{"compound": "H-terminated Ge(001)-(2×1) except at the reaction site", "system": "reaction F* + H* → HF(g) (recombinative desorption) at facing atoms of two dimer rows (Ge-F and Ge-H), surface cell area 2.56 nm²", "method": "r²SCAN+rVV10", "remark": "this method missed its lab check on barriers; a state with two lone dangling bonds may have a lower, spin-polarized form", "activation barrier [eV]": 2.20, "reverse barrier (from the adsorbed products) [eV]": 0.38, "overall barrier (largest rise from any state to a later one, desorption included) [eV]": 2.20}
{"compound": "α-cristobalite SiO2(101) with 4.9 Q3 silanols (single Si-OH) per nm²", "system": "reaction O-H* + Fe(iPr-amd)2 → O-Fe(iPr-amd)* + HiPr-amd (first ligand exchange; iPr-amd = N,N'-diisopropylacetamidinato), surface cell area 1.63 nm²", "method": "r²SCAN+rVV10", "remark": "this method missed its lab check on barriers", "activation barrier (from the adsorbed state) [eV]": 0.20, "transition-state energy (relative to the separated reactants) [eV]": -1.10, "reverse barrier (from the adsorbed products) [eV]": 1.01, "overall barrier (largest rise from any state to a later one, desorption included) [eV]": 1.52}
{"compound": "β-Si3N4(0001) with 6.0 NH2 and 6.0 NH per nm²", "system": "reaction Ta-N-H* + TiCl4 → Ta-N-TiCl3* + HCl (next cycle's ligand exchange; following N-H* + TaCl5 → N-TaCl4* + HCl and then N-TaCl4* + NH3 → N-TaCl3(NH2)* + HCl and then N-TaCl3(NH2)* + NH3 → N-TaCl2(NH2)2* + HCl and then N-TaCl2(NH2)2* + NH3 → N-TaCl(NH2)3* + HCl and then N-TaCl(NH2)3* + NH3 → N-Ta(NH2)4* + HCl; the grafted Ta is bonded to one NH of the surface), 1.50 nm² cell", "method": "r²SCAN+rVV10", "remark": "this method missed its lab check on barriers; a higher saddle may lie on the way; the saddle covers only a later part of the step", "activation barrier (from the start of the path) [eV]": 1.30, "transition-state energy (relative to the separated reactants) [eV]": -0.87, "overall barrier (largest rise from any state to a later one, desorption included) [eV]": 1.68}
{"compound": "otherwise H-covered Si(001)-2×1", "system": "reaction GeCl4(g) → GeCl3* + Cl* (dissociative adsorption) at neighbouring atoms of two dimers in one row (bare Si and bare Si), 2.36 nm² cell", "method": "HSE06-D3(BJ)//r²SCAN+rVV10", "remark": "r2SCAN+rVV10 missed its lab check on barriers; a lower path may exist", "activation barrier (from the adsorbed state) [eV]": 0.20, "transition-state energy (relative to the separated reactants) [eV]": -0.33, "reverse barrier [eV]": 3.20, "overall barrier (largest rise from any state to a later one) [eV]": 0.20}
{"compound": "non-crystalline HfO2 with 6.7 F atoms per square nanometre", "system": "etch step *HfF4 + HF(g) → *HfF4-F + H (on 1 O), where F is shared with Hf (HF splitting its H-F bond), initial Hf site coordination: 3 O at 1.96/2.03/2.03 Å + 4 F at 2.16/2.18/2.25/2.43 Å, A_cell = 1.19 nm²", "method": "r²SCAN+rVV10", "remark": "not checked against measurements; a barrierless path may exist; a higher saddle may lie on the way; one patch of a glass that a learned potential made; one site of one small amorphous model; the saddle covers only a later part of the step; the surface is metastable, as it has a lower form", "activation barrier (from the adsorbed state) [eV]": 0.31, "transition-state energy (relative to the separated reactants) [eV]": -0.85}